cubic indium monophosphide [F-43m], +2.4% strain applied along the [111] axis by PBE -> electron band mass 0.03 m_e [lab value: unstrained InP (F-43m): electron mass 0.077 m_e (at Γ)]
Rb2SiF6 (rubidium silicofluoride) [Fm-3m], constrained to the K2SiF6 lattice by r2SCAN -> electron band mass 0.52 m_e
GaAl2N3 [I4/mmm], -0.75% biaxial strain in the (100) plane by PBEsol -> electron band mass 0.46 m_e
rhombohedral barium metatitanate, +3% strain applied along the [0001] axis by r2SCAN -> electron band mass 1.20 m_e [lab value: unstrained BaTiO3 (P4mm): electron mass 6.5 m_e]